DFT results

Calculations on a bilayer of GaSe-type In2SSe (S-In-In-Se from the bottom) with its upper layer shifted 7/12 of the cell's long diagonal from AbbA AccA stacking (sites lettered from the bottom, anions in capitals, AbbA BaaB is at 1/3) with r2SCAN+rVV10 (remark: not checked against measurements) yield a relative energy with respect to AbbA BaaB stacking of 12.92 meV per unit cell, an interlayer distance between facing atomic planes of 3.140 angstrom and a Δφ (electrostatic potential in vacuum, above minus below) of 328.9 mV.